First-principles data

compound, case, theory, remark, result
oxygen interstitial defect in amorphous In-Ga-Zn oxide of metal composition In:Ga:Zn = 2:1:1, averaged over sites, DD-PBE0, "a learned potential made the glass; not checked against measurements, and a related check on crystals missed", transition level below conduction band (0/-2) 1.22 eV; transition level above valence band (0/-2) 1.96 eV
a-In–Ga–Zn–O with cation ratio In:Ga:Zn = 1:3:6, "O atom (bonded to 1 Ga and 2 Zn; to 1 In, 1 Ga and 2 Zn without the defect; 3.74 Å from the defect) at interstitial H (charge -1; as a hydroxyl; nearest metals Ga at 2.4 Å, Zn at 2.6 Å, In at 2.7 Å, In at 2.7 Å and Zn at 3.0 Å)", r2SCAN meta-GGA, "such values missed their lab check; a learned potential made the glass; metals trap two of the electrons, and in HSE06 such forms are almost never as stable as charge +1", quadrupole coupling C_Q of ¹⁷O 5.21 MHz; field-gradient asymmetry η 0.60
InMe2(OiPr) adsorbed on bare Cu(111), molecularly adsorbed at 0.67 per nm², vdW-DF2, "the same calculation in r2SCAN+rVV10 missed its lab check; counts from the monomer, though the vapour can be largely dimers; at best metastable, as a reacted form is lower in r2SCAN+rVV10", adsorption energy (negative if bound) -1.22 eV
gaseous Ta(O)H2⁺, "singlet, cation of: dihydridooxotantalum", r²SCAN-D4//ωB97X-D3(BJ), -, electronic energy of the triplet relative to the singlet 0.31 eV
methylated amorphous SiO₂ with 2.8 Si-CH₃/nm² and 1.4 OH/nm² (model of SiOCH), "reaction O-H* + HfCl4 → O-HfCl3* + HCl, 1.45 nm² periodic slab model", HSE06-D3(BJ)//r²SCAN+rVV10, not checked against measurements; one patch of a glass that a learned potential made; the slab may have a lower form, "reaction energy (from the separated reactants to the adsorbed products) -0.66 eV; reaction energy (from the separated reactants to the separated products) -0.32 eV; reaction energy (from the separated reactants to the separated products, with the surface annealed) -0.46 eV; desorption energy of the gaseous product 0.33 eV"
reaction GeBr₂(g) + e⁻ → GeBr⁺(g) + Br(g) + 2e⁻, -, PBE0-D3(BJ)//ωB97X-D3(BJ), not checked against measurements, thermochemical threshold energy at 0 K 10.80 eV
the sublimation Zn2(C5H11N2)4(s) → Zn2(C5H11N2)4(g) (C5H11N2 has SMILES C=C(C)[N-]N(C)C), "molecular crystal, space group P21, 2 formula units per primitive cell", rev-vdW-DF2, this method missed its lab check on differences between like compounds; this functional's sublimation energies depend on the pseudopotentials, static sublimation energy (no vibrations) 150.1 kJ/mol; sublimation enthalpy at 298 K (estimated as the static energy minus 2RT) 145.1 kJ/mol; energy to separate the crystal into unrelaxed molecules 157.9 kJ/mol; energy change of a free molecule on relaxing from its shape in the crystal -7.8 kJ/mol
CsCl-type NiAl Σ3 (112)[11̄0] symmetric tilt boundary with Ru replacing Ni, number of solute atoms per unit GB area = 2.49 nm⁻², r²SCAN + Landauer transport, this method missed its lab check on pure metals' clean boundaries; may not be converged, specific resistance added to the clean boundary's 0.179 fΩ m²; specific resistance 0.470 fΩ m²; mean electron reflection probability 33.0 %; Landauer conductance per area 0.7020 ×10¹⁵ S/m²